Calculated properties

| compound | system | theory | remark | result |
|---|---|---|---|---|
| zero-bias MIM junction of FE Hf0.5Zr0.5O2(001) (Pca2_1) with V(110) on both sides | 8 cation planes thick, ordered alloy, bcc V strained to fit the film, abrupt single-domain model, polarization counted from cubic fluorite, polarized from bottom to top, with one O moved from the film's outermost layer into the electrode at the bottom interface, one per 79 Å², neutral cell | r2SCAN+rVV10 | not checked against measurements | d(vacancy–nearest Zr) after relaxation 2.12 angstrom; d(vacancy–nearest V) after relaxation 1.87 angstrom; d(vacancy–nearest O) after relaxation 2.37 angstrom; d(vacancy–nearest Hf) after relaxation 2.58 angstrom; relaxed distance from the displaced O to its nearest V neighbor 1.89 angstrom |
| TiN/o-Hf0.5Zr0.5O2/TiN stack in short circuit ((001)-oriented Pca2_1 film, Ti-terminated (111) electrodes) | 8 cation planes thick, ordered alloy, rock-salt TiN strained to fit the film, abrupt single-domain model, polarization counted from cubic fluorite, polarized from bottom to top, with one O vacancy between cation planes 2 and 3 from the bottom, on a site that is fourfold in the bulk, one per 79 Å², neutral cell | r2SCAN+rVV10 | not checked against measurements; the film became distorted at an interface | d(vacancy–nearest Zr) after relaxation 2.09 angstrom; d(vacancy–nearest O) after relaxation 2.46 angstrom; d(vacancy–nearest Hf) after relaxation 2.22 angstrom |